Computed values

DD-RSH-CAM gives Mn on Al's site in wurtzite AlN (P63mc) a nearest-neighbour Mn–N distance, charge state -1 of 2.07 Å and a manganese displacement from the lattice site in the -1 charge state of 0.00 Å.